Calculated properties

Ag2MgTe2 [P42/nmc]
functional: r²SCAN+rVV10
net moment: 0.0 μB per atom

Cu$_4$Pb$_3$Ge [I4/mmm]
functional: r2SCAN
calculated band gap: 0.0 eV

Ba$_2$Sr$_2$AsPH$_2$ [P2$_1$/m]
functional: r²SCAN+rVV10
calculated band gap: 1.1 eV

Ra$_2$TiSi$_2$O$_8$ [P4bm], temperature: 300
functional: HSE06
lattice thermal conductivity in its best direction at 300 K by the Boltzmann equation in HSE06: 1.88 W/(m K)
mean lattice thermal conductivity with one isotope of each element at 300 K by the Boltzmann equation in HSE06: 1.60 W/(m K)
share of the heat-carrying phonons' scattering that is by four-phonon collisions at 300 K by the Boltzmann equation in HSE06: 12.2 %
free path beyond which half of the heat is carried at 300 K by the Boltzmann equation in HSE06: 2.5 nm
lattice thermal conductivity along a at 300 K by the Boltzmann equation in HSE06: 1.88 W/(m K)
lattice thermal conductivity along b at 300 K by the Boltzmann equation in HSE06: 1.88 W/(m K)

w-AlN, temperature: 300
functional: Boltzmann equation in r²SCAN
mean lattice thermal conductivity at 300 K by the Boltzmann equation in r2SCAN: 336.81 W/(m K)
lattice thermal conductivity in r2SCAN at 300 K in the worst direction: 311.6 W/(m K)
ratio of the best direction's lattice thermal conductivity to the worst's at 300 K by the Boltzmann equation in r2SCAN: 1.12
mean width of the phonons, as a share of their frequency, at 300 K by the Boltzmann equation in r2SCAN: 0.20 %
share of the lattice thermal conductivity that is tunnelling between modes at 300 K by the Boltzmann equation in r2SCAN: 0.00 %
measured: thermal conductivity 260 W/(m K) (substrate ceramic)

Mg$_8$Ni$_3$Mn$_2$O$_{13}$ [P$\bar{1}$]
functional: r²SCAN+U
bulk modulus: 175 GPa

BaRuO$_4$ [P2$_1$/c]
functional: r2SCAN
net moment: 0.0 μB per atom

Hf3ZrNb2Al2 [P-6m2]
functional: r2SCAN
energy of formation: -0.1 eV per atom

theta-Al2O3 [C2/m], temperature: 300, grain: 20
functional: HSE06
lattice thermal conductivity along c at 300 K by the Boltzmann equation in HSE06: 33.96 W/(m K)
measured: Al2O3 (phase not stated): thermal conductivity 0.35 W/(cm K) (along c, 298 K)

CoB [F$\bar{4}$3m]
functional: HSE06
calculated band gap: 0.7 eV
measured: CoB (Pnma): band gap 0 eV (a metal, no gap)

La$_2$YMg$_2$(110) surface [I4/mmm]
functional: r2SCAN
work function: 3.3 eV

Cu$_2$Be$_{13}$Te$_{14}$ [P3m1]
functional: r²SCAN+rVV10
shear modulus: 40 GPa
Young's modulus: 98 GPa